Calculated properties

Q: What does r²SCAN+rVV10 give for O-site Cl in a sheet of nickel(IV) oxide (NiO2) (substituted fraction x = 1/24) (remark: doubtful: differences from other cells or methods may come from unequal k-meshes, smearings or other settings)?
A: The largest atomic spin magnetic moment is 0.293 μ_B.